With HSE, we obtain for Zn2Ag4Ba2SiGe (Pmn21) (superlattice, 2/2 stacking) a volume per atom of 23.4 Å³/atom. Calculations on BiPbSnSbO4Cl2 (Cm) (superlattice, 2/2 stacking) with LDA yield an electron effective mass of 0.31 mₑ. Calculations on SnCr3 (Pm-3n) with HSE yield a volume per atom of 13.2 Å³/atom. Calculations on AlCdZnRh4Ti (P4/mmm) (superlattice, 3/3 stacking) with r²SCAN yield a volume per atom of 14.3 Å³/atom.